Computed values

HSE06 gives orthorhombic Si2Se (space group #59) a theoretical band gap of 0.20 eV. r2SCAN gives orthorhombic NbSi (space group #63) a minimum over directions of the phonon-limited resistivity ρ at 300 K (r2SCAN, with SOC correction if any) of 23.97 micro-ohm cm. r2SCAN predicts that AlN (space group Fm-3m) has a r2SCAN Boltzmann-transport lattice thermal conductivity κl along the best-conducting direction at 300 K of 75.34 W/m-K. r2SCAN predicts that cubic Al4InCuS8 (space group #216) has a theoretical Eg (direct) of 1.05 eV.